Simulation summary

| compound | space group | system | functional | remark | result | experiment |
|---|---|---|---|---|---|---|
| BaCaGe4Rh6 | #191 | - | r²SCAN | - | volume 17.7 Å³/atom | - |
| FNZn2 | #70 | - | MS1 | - | calculated band gap 0.40 eV | FNZn2 (phase not stated): band gap = 2.8 eV |
| Se2TeY2(100) surface | #71 | film thickness 8.4 Å | HSE12 | - | ionization energy 5.18 eV | - |
| geikielite (MgO3Ti) | #148 | Cd(Ti) defect, x_Cd = 25% | DFT-LDA | - | calculated widest gap near the Fermi level 2.418 eV; calculated gap between filled and empty levels 0.327 eV | undoped MgO3Ti (R-3): band gap = 3.7 eV (298 K) |
| HfS2Se2Ti | #156 | Te(S) defect (site 2 of 4), on 1 of 12 sublattice sites | rVV10 | - | substitution energy 1.64 eV | - |
| NbRuTaW | #216 | - | GGA-PBEsol | - | calculated band gap 0.00 eV | - |
| Cr3Si2Ti3 | #155 | - | r²SCAN | - | energy of formation -0.26 eV/atom | - |
| B2Ga3NP4(11-20) surface | #160 | film thickness 5.2 Å | HISS+SOC | - | calculated smallest direct gap 0.923 eV | - |
| Cd2Ge2Sr | #139 | C(i)^{×} defect, cell size N_atoms = 25 | OFR2 | - | density of states within about 0.4 eV of the Fermi level 0.331 states/eV per atom | - |
| Co2FeNi2 | #166 | - | SevenNet-l3i5 (machine-learned potential) | - | bulk modulus 163 GPa | - |
| ordered Sn0.2Ge0.6Si0.2 | #44 | Si(Ge)^{×} defect (site 3 of 6), cell size N_atoms = 30 | r²SCAN | - | mean outward shift of the defect site's first shell of neighbours -0.036 Å; largest shift of a host atom 0.037 Å | - |
| Al2In2NP3 | #156 | - | r²SCAN | - | volume 20.5 Å³/atom | - |
| Mn3Sb2(10-11) surface | #166 | film thickness 13.4 Å | GGA-PBEsol | doubtful | surface energy 0.93 J/m2 | - |
| Cd3S2Se3Zn2(11-20) surface | #160 | film thickness 6.1 Å | r²SCAN | - | surface energy 0.39 J/m2 | - |
| Au3Cu | #221 | Co(Au) defect, on 1 of 24 sublattice sites | PET-OMat-S (machine-learned potential) | - | substitution energy 0.85 eV | - |
| Co3IrRu(010) surface | #44 | film thickness 3.5 Å | r²SCAN | - | net moment 1.38 μB/atom | - |
| ordered ZrSe1.5Te0.5 | #12 | Vac(Se)^{×} defect (site 3 of 3), cell size N_atoms = 36 | r2SCAN+D3(BJ) | - | mean outward shift of the defect site's first shell of neighbours 0.358 Å; largest shift of a host atom 0.379 Å | - |
| LiNbO3-type ZnSnO3 | R3c | Sc substituting for Zn, 1 in 8 | GGA-PBEsol | - | substitution energy -4.28 eV | - |
| Rh8Sn | I4/mmm | (110) surface, 11.5 Å film | HSE | - | density of states within about 0.2 eV of the Fermi level 0.986 states/eV per atom | - |
| Nb2O6Y(010) surface | #12 | film thickness 5.7 Å | HISS | - | work function 3.18 eV | - |
| In3AlAs4 | R3m | neutral As vacancy (site 6 of 8), 48-atom cell, from the pure elements | r2SCAN+D3(BJ)-ATM | doubtful: it includes the strain energy of another functional's geometry | defect formation energy 2.83 eV | - |
| SeSn | #87 | Bi(Sn) defect, on 1 of 12 sublattice sites | r²SCAN | - | lattice constant a 11.71 Å; lattice constant c 3.904 Å; mean distance from the doped site to its 4 nearest neighbours 2.856 Å; change in volume per atom -2.136 % | - |
| Cr3Mn3Te8 | #166 | P(Te) defect (next to 3 Cr and 1 Mn), on 1 of 16 sublattice sites | r²SCAN | - | lattice constant a 8.091 Å; lattice constant c 19.87 Å; mean distance from the doped site to its 4 nearest neighbours 2.478 Å; change in volume per atom -2.985 % | - |
| Ge2PdY2(100) surface | #127 | film thickness 13.5 Å | MS-B86bl | - | calculated band gap 0.00 eV | - |
| FK2N2 | #2 | P(N) defect, on 1 of 14 sublattice sites | HSE | - | density of states within about 0.4 eV of the Fermi level 0.232 states/eV per atom | - |
| LaNiP | #194 | Se(P) defect, on 1 of 12 sublattice sites | BEEF-vdW | - | substitution energy 0.01 eV | - |
| BaBiFS2 | #129 | - | r²SCAN | - | calculated smallest direct gap 1.118 eV | - |
| GaSc2Zn | #123 | Li(Ga) defect, on 1 of 8 sublattice sites | HSE | - | density of states within about 0.4 eV of the Fermi level 0.494 states/eV per atom | - |
| Au13Pt2 | #2 | Vac(Au)^{×} defect (site 4 of 7), cell size N_atoms = 30 | HSE | - | density of states within about 0.4 eV of the Fermi level 0.246 states/eV per atom | - |
| Sr4SbAs | P4/mmm | Ca substituting for Sr, 1 in 16 | GGA-PBEsol | - | substitution energy 0.05 eV | - |
| ordered LaIn0.5Ga0.5(110) surface | #225 | film thickness 8.1 Å | r²SCAN | - | work function 3.38 eV | - |
| Sc5Pd2As | Fmmm | neutral Sc interstitial, 32-atom cell | r²SCAN | - | density of states within about 0.4 eV of the Fermi level 0.858 states/eV per atom | - |